Simulation summary

PdSiSe3 (space group C2/m, No. 12), at 300 K by r2SCAN+rVV10 -> cubic forces at classical thermal displacements percent of harmonic 17, four phonon percent of heat carrying phonons scattering 14, tunnelling percent of conductivity 1
BaMo2(P2O7)2 (space group C2/c, No. 15) by r2SCAN+U -> rms displacement at 298 K (P, a) 0.069 Å, rms displacement at 298 K (P, b) 0.076 Å, rms displacement at 298 K (P, c) 0.076 Å, rms displacement at 298 K (O, a) 0.099 Å, rms displacement at 298 K (O, b) 0.099 Å, rms displacement at 298 K (O, c) 0.104 Å
BiCrGeO6 (space group P4_2nm, No. 102) by r2SCAN+U (remark: without LO-TO splitting) -> highest zone-center phonon frequency 758 cm-1
Li2MgSi (space group P-43m, No. 215), at 300 K by r2SCAN -> lattice thermal conductivity 3.5 W/(m K), isotopically pure lattice thermal conductivity 3.5 W/(m K), lattice thermal conductivity in 100 nm grains 3.0 W/(m K), lattice thermal diffusivity 1.6 mm²/s, isochoric heat capacity 2.25 MJ/(m³ K), heat capacity weighted anharmonic linewidth percent of frequency 4.2
double perovskite LiBa2ReO6 by r2SCAN -> formation energy -2.59 eV/atom
Ba2InO3Cl (space group P4/nmm, No. 129), holes by r2SCAN with spin–orbit coupling -> highest power factor over relaxation time (300 K) 7.4 ×10¹⁰ W/(m K² s), highest power factor over relaxation time (600 K) 13 ×10¹⁰ W/(m K² s), highest power factor over relaxation time (900 K) 22 ×10¹⁰ W/(m K² s)
InGa3N4 (space group Cm, No. 8), Ga 2p core level, reference: gallium, in space group 64 by r2SCAN -> binding energy from the valence band top 1115.80 eV, binding energy shift -0.60 eV, initial state part of the shift -2.02 eV, screening part of the shift 1.42 eV
TmRuGe (space group Pnma) by r2SCAN -> plasma energy (a) 2.3 eV, plasma energy (b) 3.9 eV, plasma energy (c) 3.2 eV
Cr2P4O13 (space group P2_1/c, No. 14), at 300 K by r2SCAN+U -> frequency below which heat is carried in 100 nm grains (50%) 70 cm-1, frequency below which heat is carried in 100 nm grains (90%) 275 cm-1
KCd(NO2)3 (space group R3, No. 146), holes by r2SCAN with spin–orbit coupling -> Seebeck coefficient at 900 K (doping 1e+18 per cm³) 803 μV/K, Seebeck coefficient at 900 K (doping 1e+19 per cm³) 605 μV/K, Seebeck coefficient at 900 K (doping 1e+20 per cm³) 406 μV/K, Seebeck coefficient at 900 K (doping 1e+21 per cm³) 207 μV/K
BaAl2Si2O8 (space group P2_1/c, No. 14), electrons by HSE06 with spin–orbit coupling -> highest power factor over relaxation time (300 K) 2.9 ×10¹⁰ W/(m K² s), highest power factor over relaxation time (600 K) 7.9 ×10¹⁰ W/(m K² s), highest power factor over relaxation time (900 K) 15 ×10¹⁰ W/(m K² s)
GaAl3N4 (space group Cm) by r2SCAN -> band gap's slope at 300 K -0.47 meV/K, band gap's zero point shift -395 meV, band gap's shift at 300 K -465 meV, band gap's change from 0 to 300 K -70 meV, mean electronic permittivity 4.50
YGeF7 (space group P21), at 300 K by r2SCAN -> frequency below which heat is carried in 100 nm grains (50%) 78 cm-1, frequency below which heat is carried in 100 nm grains (90%) 335 cm-1
Nb5Sb4 (space group I4/m, No. 87) by PBEsol with spin–orbit coupling -> phonon-limited resistivity at 300 K 48.0 μΩ cm
C6H3KN2O4 (space group Cc, No. 9), electrons by r2SCAN with spin–orbit coupling -> Seebeck coefficient at 600 K (doping 1e+18 per cm³) -711 μV/K, Seebeck coefficient at 600 K (doping 1e+19 per cm³) -512 μV/K, Seebeck coefficient at 600 K (doping 1e+20 per cm³) -315 μV/K, Seebeck coefficient at 600 K (doping 1e+21 per cm³) -127 μV/K
Sr3Al3Ge2SbO14 (space group P321, No. 150) by r2SCAN (remark: signs depend on the cell's orientation) -> ions' part of the Pockels coefficient (r11) 0.72 pm/V, ions' part of the Pockels coefficient (r41) 0.20 pm/V
GdP5 (space group P21/m), at 600 K by r2SCAN -> lattice thermal conductivity within one 100 nm grain (a) 1.8 W/(m K), lattice thermal conductivity within one 100 nm grain (b) 2.9 W/(m K), lattice thermal conductivity within one 100 nm grain (c) 2.3 W/(m K)
AgAlSiTe4 (space group I-4, No. 82) by r2SCAN -> powder d 67.5 pm/V, largest d with pump and harmonic polarised alike 92.3 pm/V, Miller ratio 0.149 pm/V
Y2ScN3 (space group P-3m1), electrons by HSE06 with spin–orbit coupling -> highest power factor over relaxation time (300 K) 9.6 ×10¹⁰ W/(m K² s), highest power factor over relaxation time (600 K) 26 ×10¹⁰ W/(m K² s), highest power factor over relaxation time (900 K) 47 ×10¹⁰ W/(m K² s)
La2Pd2AsPO2 (space group P4mm, No. 99) by r2SCAN -> mean on site force constant (La) 156 N/m, mean on site force constant (Pd) 100 N/m, mean on site force constant (As) 116 N/m, mean on site force constant (P) 119 N/m, mean on site force constant (O) 119 N/m
Mg2PdO4 (space group Cmmm, No. 65), electrons by r2SCAN with spin–orbit coupling -> Seebeck coefficient at 900 K (doping 1e+18 per cm³) -774 μV/K, Seebeck coefficient at 900 K (doping 1e+19 per cm³) -576 μV/K, Seebeck coefficient at 900 K (doping 1e+20 per cm³) -378 μV/K, Seebeck coefficient at 900 K (doping 1e+21 per cm³) -189 μV/K
Cd4SeS3 (space group R3m, No. 160), holes by r2SCAN with spin–orbit coupling -> highest power factor over relaxation time (300 K) 3.3 ×10¹⁰ W/(m K² s), highest power factor over relaxation time (600 K) 9.9 ×10¹⁰ W/(m K² s), highest power factor over relaxation time (900 K) 20 ×10¹⁰ W/(m K² s)
PtS (space group P42/m) by r2SCAN with spin–orbit coupling (remark: The undoped crystal's own electrons and holes change the coefficient by 10 μV/K or more up to 10¹⁹ per cm³ at 600 K and up to 10²⁰ at 900 K, and the second set's often at heavier doping and lower temperature too. Those values, of which some even have their sign reversed, hang on the gap, and on giving electrons and holes the same relaxation time. r2SCAN usually makes a gap too narrow. HSE06 gives these bands a gap of 1.19 eV) -> undoped conductivity over relaxation time (300 K) 0.0011 ×10¹⁸ per Ω m s, undoped conductivity over relaxation time (600 K) 0.19 ×10¹⁸ per Ω m s, undoped conductivity over relaxation time (900 K) 1.3 ×10¹⁸ per Ω m s
SrGa4O7 (space group C2/c, No. 15) by r2SCAN -> rms displacement along one axis at 0 K (Sr) 0.042 Å, rms displacement along one axis at 0 K (Ga) 0.038 Å, rms displacement along one axis at 0 K (O) 0.059 Å
Rb2U3O8(TeO3)2 (space group P-1, No. 2), holes by r2SCAN with spin–orbit coupling -> Seebeck coefficient at 300 K (doping 1e+18 per cm³) 646 μV/K, Seebeck coefficient at 300 K (doping 1e+19 per cm³) 448 μV/K, Seebeck coefficient at 300 K (doping 1e+20 per cm³) 255 μV/K, Seebeck coefficient at 300 K (doping 1e+21 per cm³) 84 μV/K
Be5Te3Se2 (space group I-4m2, No. 119) by r2SCAN -> refractive indices for light polarised (across c) 2.536, refractive indices for light polarised (along c) 2.530
MnCr2Se2S2 (space group F-43m) by r2SCAN -> mean phonon frequency (Mn) 172 cm-1, mean phonon frequency (Cr) 229 cm-1, mean phonon frequency (Se) 163 cm-1, mean phonon frequency (S) 253 cm-1
Ag2GeSiTe4 (space group Fmm2), holes by r2SCAN with spin–orbit coupling (remark: The undoped crystal's own electrons and holes change the coefficient by 10 μV/K or more up to 10¹⁸ per cm³ at 300 K, up to 10¹⁹ at 600 K and up to 10²⁰ at 900 K, and the second set's often at heavier doping and lower temperature too. Those values, of which some even have their sign reversed, hang on the gap, and on giving electrons and holes the same relaxation time. r2SCAN usually makes a gap too narrow. HSE06 gives these bands a gap of 0.41 eV) -> Seebeck coefficient at 900 K (doping 1e+18 per cm³) -31 μV/K, Seebeck coefficient at 900 K (doping 1e+19 per cm³) 20 μV/K, Seebeck coefficient at 900 K (doping 1e+20 per cm³) 207 μV/K, Seebeck coefficient at 900 K (doping 1e+21 per cm³) 118 μV/K
CuHg2BS4 (space group I-4, No. 82) by HSE06 with spin–orbit coupling -> undoped conductivity over relaxation time (a, 900 K) 0.0035 ×10¹⁸ per Ω m s, undoped conductivity over relaxation time (c, 900 K) 0.0023 ×10¹⁸ per Ω m s
TeO2 (space group C2/c, No. 15), at 300 K by r2SCAN+rVV10 -> lattice thermal conductivity 6.3 W/(m K), isotopically pure lattice thermal conductivity 6.4 W/(m K), lattice thermal conductivity in 100 nm grains 4.4 W/(m K), lattice thermal diffusivity 3.0 mm²/s, isochoric heat capacity 2.07 MJ/(m³ K), heat capacity weighted anharmonic linewidth percent of frequency 1.9; vs experimental value: TeO2 (paratellurite, P41212): thermal conductivity 3 W/(m K) (single crystal)
BaSrAs2 (space group P-62m, No. 189), at 300 K by r2SCAN+rVV10 -> cubic forces at classical thermal displacements percent of harmonic 22, four phonon percent of heat carrying phonons scattering 7, tunnelling percent of conductivity 8
BaMgSiS4 (space group P2_1/m, No. 11), holes by r2SCAN with spin–orbit coupling -> Seebeck coefficient at 300 K (doping 1e+18 per cm³) 611 μV/K, Seebeck coefficient at 300 K (doping 1e+19 per cm³) 414 μV/K, Seebeck coefficient at 300 K (doping 1e+20 per cm³) 224 μV/K, Seebeck coefficient at 300 K (doping 1e+21 per cm³) 62 μV/K